Computed values

compound	space group	case	observed	theory	remark	result
NiCo2S4	I41/amd	Ga substituting for Ni, 1 in 4	-	PET-OMat-S (machine-learned potential)	-	substitution energy -0.14 eV
ZnSn2Bi	R3m	-	-	LDA	-	density of states within about 0.2 eV of the Fermi level 0.419 states/eV per atom; mean Fermi velocity 8.444 10⁵ m/s
ScZr2As	Cmcm	point defect Si_As, 1 in 6	-	r2SCAN+SOC	-	density of states within about 0.4 eV of the Fermi level 0.821 states/eV per atom
Mg14MnBi	P-6m2	point defect Mn_Mg⁰ (next to 10 Mg and 2 Mn), 32-atom cell	-	r²SCAN	doubtful	net spin moment of the cell 11.42 μB
BaSr3N2FBr	P2/m	-	-	r²SCAN	doubtful	mean electron effective mass 0.59 m_e
powellite (calcium molybdenum oxide)	-	point defect Sc_Ca, 1 in 8	-	LDA	doubtful: it includes the strain energy of another functional's geometry	substitution energy 0.08 eV
LaBrI2	Cmcm	-	-	rMS-RPBEl	-	computed band gap 2.69 eV
Ca2Ni3CuGa4	P-4m2	point defect Vac_Ni⁰ (5-fold site), 30-atom cell	-	r²SCAN	-	density of states within about 0.4 eV of the Fermi level 0.532 states/eV per atom
Sr2Ti2Bi2OF2	I4/mmm	(100) surface, 4.1 Å film	-	LDA	-	electron affinity 3.27 eV
Y3NbO7	C222_1	-	-	LDA	-	mean electron effective mass 1.07 m_e
chalcopyrite zinc tin diphosphide	I-42d	point defect Bi_P, 1 in 16	-	GGA-PBEsol	-	substitution energy 1.15 eV
ordered RuSi0.75Ge0.25	R3	-	-	GGA-PBEsol	-	volume 13.2 Å³/atom
Cs2IrOCl5	Cmcm	neutral Cl interstitial, 36-atom cell, from the pure elements	-	PET-OMat-S (machine-learned potential)	-	formation energy -0.09 eV
SnGeSi2O8	P-4	N substituting for O (next to 1 Si), 1 in 16	-	DSH	doubtful	computed widest gap near the Fermi level 6.329 eV
V5MnRu4(101) surface	P4/mmm	11.5 Å film	-	HSE12s	-	density of states within about 0.2 eV of the Fermi level 0.503 states/eV per atom
TaCoNiSi3	R3m	(11-20) surface, 9.6 Å film	-	SOGGA	-	density of states within about 0.2 eV of the Fermi level 0.376 states/eV per atom
Ge2Te3	-	Al substituting for Ge (4-fold site) in a sheet, 3.57% Al	-	GGA-PBEsol	-	work function 4.93 eV
Cd6S5Se	P2/m	point defect Te_Se, 1 in 4	-	HSE	-	computed widest gap near the Fermi level 0.598 eV; computed gap between filled and empty levels 0.598 eV
Ti4O5	I4/m	Nb substituting for Ti, 1 in 16	-	GGA-PBEsol	-	substitution energy 1.92 eV
ordered In0.5Al0.5Cl3	-	point defect Se_Cl in a sheet, 1 in 24	-	HSE	-	lattice constant a 6.276 Å; height between the outermost atoms 2.993 Å; mean distance from the doped site to its 2 nearest neighbours 2.585 Å; change in area per atom 0.429 %
Y8SbAs3Te4	R-3m	point defect Sb_Y⁰ (next to 3 As and 3 Te), 32-atom cell, from the pure elements	-	r2SCAN+SOC	doubtful: it includes the strain energy of another functional's geometry	formation energy 3.82 eV
Co2AgCu	I4/mmm	(100) surface, 7.1 Å film	-	HISS	-	density of states within about 0.2 eV of the Fermi level 0.295 states/eV per atom; spin polarisation near the Fermi level -15.96 %
Zr4O	R-3	neutral O vacancy (site 2 of 2), 30-atom cell	-	GGA-PBEsol	-	density of states within about 0.4 eV of the Fermi level 0.758 states/eV per atom
AgAu3In	C2/c	-	-	HSE	-	density of states within about 0.4 eV of the Fermi level 0.249 states/eV per atom
ordered W0.4Mo0.6S1.2Se0.8	Cm	atomically thin sheet, 1 layer	-	r2SCAN+D3(BJ)	-	ionization energy 5.79 eV
zinc-blende aluminium arsenide	-	point defect Cl_As, 1 in 27	-	MACE-MPA-0 (machine-learned potential)	-	substitution energy 0.20 eV
Ag3Cu	P63/mmc	-	-	GGA-PBEsol	-	density of states within about 0.2 eV of the Fermi level 0.313 states/eV per atom
ordered BaZnGe0.5Sn0.5	P-6m2	-	-	r²SCAN	-	volume 29.7 Å³/atom
SrPd2In	P63/mmc	neutral Sr vacancy, 32-atom cell, from the pure elements	-	GGA-PBEsol	doubtful	formation energy 3.57 eV
Ag3Sb	P6_3/mmc	-	-	r²SCAN	doubtful: the k-mesh, or the interpolation on it, may be too coarse	mean distance to the nearest neighbour 2.960 Å; lattice constant a 6.073 Å; lattice constant c 4.861 Å
MnHfF6	R-3	-	c = 14.11 Å (LiSbF6 type, low-temperature form, at or below 185 K); MnHfF6 (Fm-3m): density 4.25 g/cm³ (X-ray density, X-ray powder diffraction)	r²SCAN	-	lattice constant a 5.585 Å; lattice constant c 14.28 Å; density 4.488 g/cm³; mean distance to the nearest neighbour 2.016 Å; shortest distance between two atoms 2.003 Å
NbPt6Ni2	C2/m	-	-	r²SCAN	-	lattice constant a 11.67 Å; lattice constant b 3.842 Å; lattice constant c 6.151 Å; density 17.58 g/cm³; mean distance to the nearest neighbour 2.662 Å; β of the conventional cell 108.9 °